{"compound": "SnO", "space_group": "No. 29", "method": "SCAN+rVV10", "hole effective mass mh* harmonically averaged over directions [m_0]": 0.844, "50th-percentile optical transition energy [eV]": 4.470}
{"compound": "WReS2Te2", "space_group": "No. 8", "method": "BEEF-vdW", "volume [A^3/atom]": 23.1}
{"compound": "C7H7NO2Se4", "space_group": "No. 14", "system": "lattice fixed to that of C7H7NO2S4", "method": "revM06", "computed min. direct gap [eV]": 3.912}
{"compound": "SrAg2Te2", "space_group": "No. 139", "method": "evGW0@r2SCAN", "computed min. direct gap [eV]": 1.314}
{"compound": "SrFeN2", "space_group": "No. 64", "system": "(100) in-plane biaxial strain of +2.25%", "method": "PET-MAD-S 1.6 (machine-learned potential)", "energy difference ΔE with respect to the unstrained lattice [meV/atom]": 9.678, "mean in-plane normal stress in the tension-positive convention [GPa]": 4.691}
{"compound": "Ga3AlSe3S", "space_group": "No. 156", "system": "(0001) in-plane biaxial strain of -1.5%", "method": "PET-MAD-S 1.6+D3(BJ) (machine-learned potential)", "volume [A^3/atom]": 23.1}
{"compound": "Au4Hf2Se5S", "space_group": "No. 6", "method": "r2SCAN meta-GGA", "remark": "doubtful: so small a gap may close between the k-points", "strong optical absorption onset E_onset at 10 μm⁻¹ [eV]": 1.661, "589 nm reflectivity [%]": 40.76, "n at 589 nm": 4.014, "k (589 nm)": 1.401, "n at 193 nm": 1.844, "k (193 nm)": 1.586}
{"compound": "Mn3CuPtNi7", "space_group": "No. 47", "method": "GGA-PBEsol", "frequency of the lowest Γ-point optical mode (negative values denote imaginary frequencies) [1/cm]": 94.89}
{"compound": "Re3Pd5", "space_group": "No. 65", "method": "MACE-MPA-0 (machine-learned potential)", "volume [A^3/atom]": 15.1}
{"compound": "Zr3GeO8", "space_group": "No. 121", "system": "applied [001]–[110] shear of +3.6%", "method": "N12", "energy difference ΔE with respect to the unstrained lattice [meV/atom]": 1.198, "shear stress component [GPa]": 1.028}
{"compound": "Co2PdFe2", "space_group": "No. 12", "method": "PET-OMat-S (machine-learned potential)", "remark": "without LO-TO splitting", "highest Γ-point phonon frequency [1/cm]": 272}
{"compound": "Na2H4InO4Br", "space_group": "No. 129", "method": "SevenNet-l3i5+D3(BJ) (machine-learned potential)", "K0 [GPa]": 34}
{"compound": "Co2AuCu2In", "space_group": "No. 156", "system": "4 GPa", "method": "GGA-PBEsol", "cell length a [Å]": 4.173, "lattice parameter c [Å]": 5.193, "volumetric mass density [g/cm³]": 11.80, "mean nearest-neighbor separation [Å]": 2.527, "shortest Co nearest-neighbour distance [Å]": 2.521, "first-shell Co bond distance (max.) [Å]": 2.945}
{"compound": "PuSi2", "space_group": "No. 191", "method": "GGA-PBEsol", "remark": "not the ground state; without LO-TO splitting", "highest Γ-point phonon frequency [1/cm]": 448}
{"compound": "Ag4C4N4Te3S", "space_group": "No. 6", "system": "(001) in-plane biaxial strain of +4.5%", "method": "TASK", "strong optical absorption onset E_onset at 10 μm⁻¹ [eV]": 3.760, "589 nm reflectivity [%]": 11.66, "n at 589 nm": 2.037, "n at 193 nm": 1.450, "k (193 nm)": 1.059}
{"compound": "PbGeS2", "space_group": "No. 123", "method": "HSE06 hybrid DFT", "remark": "doubtful: it includes the strain energy of another functional's geometry", "formation energy from the elements [eV/atom]": -0.24}
{"compound": "Fe4NiGa2", "space_group": "No. 166", "system": "(0001) in-plane biaxial strain of -1.5%", "method": "optB88-vdW", "computed band gap [eV]": 0.00}
{"compound": "HfPdNiAl", "space_group": "No. 186", "method": "rSCAN", "density of states within about 0.2 eV of the Fermi energy [states/eV per atom]": 0.556, "relative total energy (P-3m1 phase taken as zero) [meV/atom]": 14.62}
{"compound": "Pd2Al", "space_group": "P63/mmc", "method": "vdW-DF-cx", "remark": "doubtful: it includes the strain energy of another functional's geometry", "formation energy from the elements [eV/atom]": -0.76}
{"compound": "Mn3Fe2Pd", "space_group": "No. 156", "system": "lattice fixed to that of Mn3Fe2Ni", "method": "r2SCAN meta-GGA", "remark": "doubtful: a control may not isolate what it is meant to, or may not be quite as described", "density of states within about 0.2 eV of the Fermi energy [states/eV per atom]": 0.797, "spin polarisation near the Fermi level [%]": -57.85, "arithmetic mean of the Voigt and Reuss shear moduli [GPa]": 64.68, "VRH Young's modulus [GPa]": 172.5, "elastic tensor component C11 [GPa]": 290.2, "elastic tensor component C12 [GPa]": 112.6}
{"compound": "TaMoIr2Co4", "space_group": "No. 38", "method": "SevenNet-0 (machine-learned potential)", "K0 [GPa]": 227}
{"compound": "Pd4Ni4Si3Ge", "space_group": "No. 107", "method": "optB88-vdW", "density of states within about 0.4 eV of the Fermi energy [states/eV per atom]": 0.194}
{"compound": "Mo3NP", "space_group": "No. 63", "method": "MACE-MPA-0 (machine-learned potential)", "remark": "without LO-TO splitting", "highest Γ-point phonon frequency [1/cm]": 474}
{"compound": "Co5Al4", "space_group": "No. 139", "system": "(001) in-plane biaxial strain of -4.5%", "method": "r2SCAN meta-GGA", "magnetization M [μB/atom]": 0.48}
{"compound": "ZnAl2SnN4", "space_group": "No. 6", "method": "DFT-LDA", "computed min. direct gap [eV]": 1.221}
{"compound": "InGaAlSb3", "space_group": "No. 8", "system": "under uniaxial strain of +3% in the [001] direction", "method": "GGA-PBEsol", "remark": "doubtful: the gap is so narrow that the bands may be crossed or inverted", "computed band gap [eV]": 0.13}
{"compound": "Ba3SnTe4", "space_group": "No. 25", "method": "r2SCAN meta-GGA", "hole effective mass mh* harmonically averaged over directions [m_0]": 0.561, "arithmetic mean of the Voigt and Reuss shear moduli [GPa]": 15.61, "VRH Young's modulus [GPa]": 39.84, "ν_VRH": 0.276, "polycrystalline P-wave velocity [km/s]": 3.133}
{"compound": "ScHfIrCo", "space_group": "No. 216", "method": "MACE-MPA-0 (machine-learned potential)", "volume [A^3/atom]": 16.5}
{"compound": "Sr2LaMn2O7", "space_group": "No. 107", "system": "spin polarization neglected", "method": "GGA-PBEsol", "volume [A^3/atom]": 11.7}
{"compound": "CdGa2O4", "space_group": "No. 111", "method": "GGA-PBEsol", "frequency of the lowest Γ-point optical mode (negative values denote imaginary frequencies) [1/cm]": 84.62, "⟨ε∞⟩": 4.016, "directionally averaged long-wavelength refractive index": 2.004}
{"compound": "Pd5Ag2Cu2Sn3", "space_group": "No. 44", "system": "under uniaxial strain of +2.4% in the [001] direction", "method": "SOGGA", "computed band gap [eV]": 0.00}
{"compound": "Y3Ni3Zn2N2", "space_group": "No. 166", "method": "MS-B86bl", "computed band gap [eV]": 0.00}